compound; space group; case; theory; result
MoCu5; No. 123; (110) facet, 7.2 Å film; DFT-PBEsol; workfunction 4.53 eV
MgZrTiO5; No. 12; (100) facet, 10.0 Å film; hybrid DFT (HSE06); calculated Eg (direct) 4.420 eV